Computed values

MACE-MPA-0 (machine-learned potential) predicts that VMoB3 (space group C2/m) (2 + 2 superlattice) has a bulk modulus of 340 GPa.
Experimentally, AlB2 (P6/mmm) has a bulk modulus of 170 GPa. DFT-r2SCAN predicts that AlB2 (space group P6/mmm, No. 191) has a bulk modulus of 193 GPa.
PET-MAD-S 1.6 (machine-learned potential) predicts that ordered Cu3Si0.5Ge0.5 (space group Pmm2, No. 25) (1 + 1 superlattice) has a bulk modulus of 133 GPa.
HISS gives ordered Sr0.5Ca0.5GeO3 (space group Pmma, No. 51) (2 + 2 superlattice) a bulk modulus of 220 GPa.
MACE-MPA-0 (machine-learned potential) predicts that BaEuZn4Si3Ge (space group Amm2, No. 38) (1 + 1 superlattice) has a bulk modulus of 56 GPa.
PET-OMat-S (machine-learned potential) gives Hf6PtPd (space group Pm-3) a bulk modulus of 126 GPa.
PET-MAD-S 1.6 (machine-learned potential) predicts that VW2Si3C6 (space group P3m1) has a bulk modulus of 225 GPa.
SevenNet-l3i5 (machine-learned potential) predicts that HfZrCSi (space group Pm) has a bulk modulus of 155 GPa.
rigid-ion Morse (force field) gives ordered Sn0.5Ge0.5O2 (space group P-421m, No. 113) (2 + 2 superlattice) a bulk modulus of 244 GPa.
DFT-r2SCAN gives CuInSeS (space group Pmm2, No. 25) (3 + 3 superlattice) a bulk modulus of 67 GPa.
PET-OMat-S (machine-learned potential) gives ordered Zr0.5Ti0.5Co2 (space group F-43m, No. 216) a bulk modulus of 151 GPa.
DFT-r2SCAN predicts that NiAl2 (space group Fm-3m, No. 225) has a bulk modulus of 122 GPa.
PET-OMAD-S (machine-learned potential) gives MgCdZnHgSe4 (space group Pm) (2 + 2 superlattice) a bulk modulus of 51 GPa.
PET-OMat-S (machine-learned potential) predicts that TaVNi6 (space group Pmm2, No. 25) (1 + 1 superlattice) has a bulk modulus of 215 GPa.
PET-OMAD-S (machine-learned potential) predicts that ordered Ca2Pt2Zn0.5Cd0.5 (space group Pmmm, No. 47) (1 + 1 superlattice) has a bulk modulus of 83 GPa.
MACE-MPA-0 (machine-learned potential) predicts that HfZrInN (space group P2/c, No. 13) (2 + 2 superlattice) has a bulk modulus of 136 GPa.
DFT-PBEsol predicts that CdHgSe2 (space group P-4m2) (1 + 1 superlattice) has a bulk modulus of 52 GPa.
PET-OMat-S (machine-learned potential) predicts that ZrNiCuAl (space group P-3m1, No. 164) has a bulk modulus of 133 GPa.
DFT-r2SCAN predicts that TiCo2Cu (space group P4/mmm, No. 123) (remark: doubtful) has a bulk modulus of 187 GPa.
DFT-PBEsol gives ordered Co2PtAl1.5Ga1.5 (space group Pmmm, No. 47) (1 + 1 superlattice) a bulk modulus of 200 GPa.
DFT-PBEsol gives MgHf2 (space group R-3m, No. 166) a bulk modulus of 81 GPa.
PET-MAD-S 1.6 (machine-learned potential) predicts that Pd6SnPb (space group Fm-3m) (1 + 1 superlattice) has a bulk modulus of 131 GPa.
EAM (force field) predicts that MoPt2 (space group I4/mmm, No. 139) has a bulk modulus of 214 GPa.
MACE-MPA-0+D3(BJ) (machine-learned potential) predicts that ordered Sr0.5Ca0.5O (space group P-3m1, No. 164) (3 + 3 superlattice) has a bulk modulus of 100 GPa.
PET-OMat-S (machine-learned potential) gives V2Ru4ZnSi (space group P4/mmm, No. 123) (1 + 1 superlattice) a bulk modulus of 240 GPa.
DFT-PBEsol predicts that CoInSn (space group P4/mbm) (1 + 1 superlattice) has a bulk modulus of 96 GPa.
MACE-MPA-0 (machine-learned potential) predicts that Pd3Pt3Cu4 (space group P2/m, No. 10) (1 + 1 superlattice) has a bulk modulus of 174 GPa.
DFT-r2SCAN gives CuO (space group P42/mmc, No. 131) a bulk modulus of 166 GPa.
SevenNet-0 (machine-learned potential) predicts that LiCoIrSi (space group P3m1, No. 156) (3 + 3 superlattice) has a bulk modulus of 197 GPa.
DFT-HSE06 predicts that La2AgAuIn6 (space group P4mm, No. 99) (1 + 1 superlattice) has a bulk modulus of 67 GPa.
SevenNet-l3i5 (machine-learned potential) predicts that ordered Ta0.5Nb0.5Cr2 (space group F-43m, No. 216) has a bulk modulus of 225 GPa.
PET-OMAD-S (machine-learned potential) gives Y3ZrIr2Rh2 (space group P4/mmm, No. 123) (4 + 4 superlattice) a bulk modulus of 132 GPa.